First-principles data

GGA-PBE run on Nb2AlC MAX phase (space group P63/mmc) finished: average DOS within approximately ±0.2 eV of the Fermi level = 0.406 states/eV per atom
GGA-PBE run on GaAlNP(11-20) surface (space group P3m1), 3.5 Å thick film finished: ionization energy = 5.62 eV
GGA-PBE run on TlTaS3(010) surface (space group Pnma), 3.5 Å thick film finished: electron affinity (EA) = 5.12 eV
GGA-PBE run on CoNi2Sn2S2 (space group C2/m) (remark: doubtful: it includes the strain energy of another functional's geometry) finished: ΔEf = -0.34 eV per atom
GGA-PBEsol run on CaV2O6 (space group C2/m), (110) surface, 6.8 Å film finished: ionization energy = 7.52 eV
GGA-PBEsol run on GaP (space group P3m1) finished: a-axis lattice constant = 3.832 Å, lattice parameter c = 6.310 Å
GGA-PBEsol run on ScInAl2O6 (space group R3) finished: average electronic part of the relative permittivity = 4.214, isotropically averaged refractive index n(λ → ∞) = 2.053, birefringence (ne − no) = -0.071
GGA-PBE run on HfO2 (space group P42/nmc), (100) surface, 9.0 Å film finished: ionization energy = 5.03 eV
PBE+D3(BJ) run on AuCdSb (space group F-43m), (110) surface, 11.8 Å film (remark: doubtful: it includes the strain energy of another functional's geometry) finished: surface energy = 0.80 J/m²
GGA-PBE run on ordered Sn0.4Ge0.6(100) surface (space group C2/m), H-terminated 6.2 Å slab finished: ionization energy = 4.80 eV
HSE06 run on Hf3ZrO8 (space group I-42m), neutral Zr-on-Hf antisite (4-fold site), 24-atom cell finished: calculated widest band gap in the vicinity of the Fermi level = 6.040 eV, calculated energy separation between the highest filled and lowest empty states = 6.040 eV
GGA-PBE run on Al2InN3 (space group P-3m1), (10-10) surface, 13.1 Å film finished: average nearest-neighbor distance = 1.989 Å, slab thickness between the outermost nuclei = 12.24 Å, smallest interatomic separation = 1.832 Å